With r²SCAN, we obtain for hexagonal V2AlC (P6_3/mmc, No. 194) (MAX phase, [2-1-10] uniaxial tension, transverse stresses relaxed) (remark: not checked against measurements; run without spin, though a magnetic state lies lower at the highest stress; approximate; only a few wavevectors were tested) an ideal strength (true stress, limited by elastic instability) of 32.0 GPa and a tensile ε_eng at instability onset of 17.7 %.